CsPrCdSe₃ in Cmcm, under biaxial strain of -3% in the (001) plane by HISS → largest spin moment on one atom 1.989 μB
CsRb₂MnO₄ in I4̄2m by LAK → largest spin moment on one atom 1.758 μB
NiOF₃ in C2/m, uniaxially strained by -0.8% along [010] by rVV10 → largest spin moment on one atom 1.894 μB, energy relative to the unstrained cell 0.254 meV/atom, uniaxial stress, positive in tension -0.796 GPa
CoPd₅ in Cmmm, parallel magnetic moments by r2SCAN → largest spin moment on one atom 2.354 μB